DFT results

BaIn(AsO4)2 (C2/m) / r2SCAN / Bader volume averaged over Ba sites: 25.6 Å^3 / Bader volume averaged over In sites: 11.3 Å^3 / Bader volume averaged over As sites: 8.1 Å^3 / Bader volume averaged over O sites: 16.5 Å^3
Ba2PdRuO6 (I4/m) / r2SCAN / Bader volume averaged over Ba sites: 21.8 Å^3 / Bader volume averaged over Pd sites: 14.4 Å^3 / Bader volume averaged over Ru sites: 9.4 Å^3 / Bader volume averaged over O sites: 12.1 Å^3
Al3Te3I (Pnma) / r²SCAN+rVV10 / Bader volume averaged over Al sites: 10.1 Å^3 / Bader volume averaged over Te sites: 48.3 Å^3 / Bader volume averaged over I sites: 50.4 Å^3
ordered Sr0.5Ca0.5NpO4 (C2/m) / r²SCAN+U / Bader volume averaged over Sr sites: 15.9 Å^3 / Bader volume averaged over Ca sites: 11.6 Å^3 / Bader volume averaged over Np sites: 13.7 Å^3 / Bader volume averaged over O sites: 13.1 Å^3